formula & symmetry & case & theory & remark & result \\
\hline
greenockite (CdS) & - & Znᵢ defect & r²SCAN+rVV10 & this charge state isn't settled & net atomic charge of Zn from Bader analysis, defect charge state +2 0.90 e; net atomic charge of Zn from Bader analysis, defect charge state 0 0.18 e \\
F-terminated wurtzite ZnO(10-10) with 11.9 F/nm² & - & top Zn atom (originally bonded to 4 F and 1 O) carrying 1 NMe3, lateral cell area of 1.34 nm² & r²SCAN+rVV10 & a state may be metastable; the surface is metastable, as it has a lower form & Bader charge of the Zn atom 1.39 e; Σq_Bader over the ligands 0.18 e; outward displacement of the Zn atom 0.47 Å; bond length from the Zn atom to its nearest bonded surface atom 1.99 Å; residual coordination number of the Zn atom to the surface 4 \\
cubic Cu₂O & Pn-3m & Zn_Cu defect & r²SCAN & - & net atomic charge of Zn from Bader analysis, defect charge state +1 0.99 e; net atomic charge of Zn from Bader analysis, defect charge state 0 0.76 e \\
wurtzite CdSe & - & Zn_Cd defect & r²SCAN+rVV10 & - & net atomic charge of Zn from Bader analysis, defect charge state 0 0.85 e \\
3C-SiC & F-43m & Zn on C's site & r²SCAN & this charge state isn't settled & net atomic charge of Zn from Bader analysis, defect charge state +2 -0.46 e; net atomic charge of Zn from Bader analysis, defect charge state +1 -0.65 e; net atomic charge of Zn from Bader analysis, defect charge state 0 -0.82 e \\
ZnF2(110) & - & top Zn atom (originally bonded to 5 F) carrying 2 Me2amd (the surface has 2 F fewer; Me2amd = N,N'-dimethylacetamidinate), 1.65 nm² cell & r²SCAN+rVV10 & a state may be metastable & Bader charge of the Zn atom 1.39 e; Σq_Bader over the ligands -0.93 e; outward displacement of the Zn atom 0.55 Å; bond length from the Zn atom to its nearest bonded surface atom 2.04 Å; residual coordination number of the Zn atom to the surface 3 \\
clean AlN(10-10) & - & neutral Zn atom on Al's site, 1.23 nm² cell & r²SCAN+rVV10 & a carrier lies partly on the slab's underside & Bader charge of the Zn atom (in the top atomic layer) 1.11 e; Bader charge of the Zn atom (in the second atomic layer) 1.15 e; Bader charge of the Zn atom (in the third atomic layer) 1.09 e; Bader charge of the Zn atom (in the fourth atomic layer) 1.11 e; Bader charge of the Zn atom (in the sixth atomic layer) 1.12 e \\
zinc blende AlP & F-43m & Znᵢ defect & r²SCAN & this charge state isn't settled & net atomic charge of Zn from Bader analysis, defect charge state +2 0.68 e; net atomic charge of Zn from Bader analysis, defect charge state 0 -0.17 e \\